First-principles data

[PET-OMAD-S (machine-learned potential)] La-Au-Al-Ga compound LaAuAl5Ga (P4mm): formation energy per atom = -0.37 eV per atom
[hybrid DFT (HSE06)] Ga3PAs2 (C2221): calculated electronic band gap = 1.74 eV
[PET-OMat-S (machine-learned potential)] gold indium tin antimonide (AuIn2Sn2Sb) (R-3m), (11-20) facet, 10.8 Å slab: surface energy per unit area = 0.24 J/m2
[DFT-PBEsol] LaMnNP (P4/nmm), substitutional Y impurity at the La site, substituted fraction x = 1/8: DOS within ~0.4 eV of EF = 0.435 states/eV per atom, electron spin polarization in an energy window around EF = -14.65 %, net spin magnetic moment per cell = 11.75 Bohr magnetons, highest spin moment of any atom = 1.489 Bohr magnetons
[hybrid DFT (HSE06)] Sr-Ni-Ga compound SrNiGa3 (I4mm), (100) facet, 4.3 Å slab: DOS within ~0.2 eV of EF = 0.532 states/eV per atom
[HSE03+SOC] Ca-Pd compound Ca2Pd (P-62m), (10-10) facet, 6.8 Å slab (remark: doubtful: this k-mesh is coarse for a metal): ionisation energy = 2.83 eV
[DFT-PBEsol] TiIrAu, (100) film, about 13 Å thick (on the ordered crystal's own axes): vacuum work function = 4.87 eV
[DFT-PBEsol] Mg-Ta-Pt compound MgTaPt2 (P4/mmm), (110) facet, 6.1 Å slab: surface energy per unit area = 2.12 J/m2
[DFT-PBEsol] Ba2AgO6I (R-3), substitutional Te impurity at the I site, substituted fraction x = 1/4 (remark: doubtful): net spin magnetic moment per cell = 0.265 Bohr magnetons, highest spin moment of any atom = 0.073 Bohr magnetons
[vdW-DF] Rh-Co-Cu-Al compound RhCoCu2Al6 (P3m1), (11-20) facet, 6.1 Å slab: DOS within ~0.2 eV of EF = 0.560 states/eV per atom
[r2SCAN+D3(BJ)] V-Mo-Ru compound VMoRu (P4/nmm), (100) facet, 4.5 Å slab (remark: doubtful): DOS within ~0.2 eV of EF = 0.976 states/eV per atom, electron spin polarization in an energy window around EF = 22.75 %, highest spin moment of any atom = 1.753 Bohr magnetons
[hybrid DFT (HSE06)] Ta-Nb-Rh compound TaNb2Rh3 (P4/mmm), neutral Ta vacancy, supercell size: 24 atoms, reference: pure elements (remark: doubtful: it includes the strain energy of another functional's geometry): ΔEf = 2.08 eV
[hybrid DFT (HSE06)] indium telluride (In2Te), (110) surface slab, film thickness ~12 Å: calculated electronic band gap = 0.00 eV
[hybrid DFT (HSE06)] 1T-tantalum(IV) sulfide, substitutional Cr impurity at the Ta site, substituted fraction x = 1/9 (remark: doubtful: it includes the strain energy of another functional's geometry): substitution energy = 0.62 eV
[DFT (r2SCAN)] Mg-Sc-Ni compound Mg4Sc5Ni (P4/mmm), substitutional Cd impurity at the Mg site (site 1 of 2), 25% Cd doping (remark: doubtful: a missing or small moment may come from starting with too little spin, or none): net spin magnetic moment per cell = 0.002 Bohr magnetons, highest spin moment of any atom = 0.000 Bohr magnetons
[DFT (r2SCAN)] Rb2Ba3Cu2Sb2S10 (C2/m), neutral H interstitial, supercell size: 38 atoms, reference: pure elements: ΔEf = 0.63 eV